{"compound": "full-Heusler SnFe2Ti", "method": "HSE", "remark": "doubtful: two programs disagree under PBEsol", "n at 589 nm": 5.025, "imaginary refractive index (589 nm)": 0.282, "imaginary refractive index (193 nm)": 1.951}
{"compound": "Ca6SbP5", "space_group": "P31m", "method": "GGA-PBEsol", "remark": "doubtful", "n at 589 nm": 3.178, "imaginary refractive index (589 nm)": 2.208}
{"compound": "CuInAl", "space_group": "Ima2", "method": "GGA-PBEsol", "remark": "doubtful: two programs disagree under PBEsol", "n at 589 nm": 2.591}
{"compound": "CoAsP", "space_group": "P2_1/c", "method": "r²SCAN", "remark": "doubtful: two programs disagree under PBEsol", "n at 589 nm": 5.091, "imaginary refractive index (589 nm)": 1.518}
{"compound": "rutile SnO2", "space_group": "P4_2/mnm", "system": "substitutional germanium on the oxygen site, 25% Ge", "method": "GGA-PBEsol", "remark": "doubtful", "n at 589 nm": 2.716}
{"compound": "GaAgS2", "space_group": "I4/mcm", "method": "HSE", "remark": "doubtful", "n at 589 nm": 2.686, "imaginary refractive index (589 nm)": 0.017, "experimental value": "GaAgS2 (chalcopyrite, I-42d): refractive index 2.32"}
{"compound": "AlAg6In", "space_group": "P4/mmm", "method": "MS-PBEl", "remark": "doubtful", "n at 589 nm": 1.138}
{"compound": "AgCuAu2S8", "space_group": "P2", "method": "r²SCAN", "remark": "doubtful: two programs disagree under PBEsol", "n at 589 nm": 2.093}